Calculated properties

Calculations on Ga3BAs4(230) surface [#31] with r²SCAN yield a surface energy of 0.67 J/m2.

With r²SCAN, we obtain for AgHg2BS4(001) surface [#121] a surface energy of 0.23 J/m2.

Calculations on the (0001) surface of HgZr4N3 [P63/mmc] with r²SCAN yield a surface energy of 1.64 J/m2.

Calculations on the (101) surface of La2W2O9 [P21/c] with r²SCAN (remark: perhaps lowered by a distortion) yield a surface energy of 0.86 J/m2.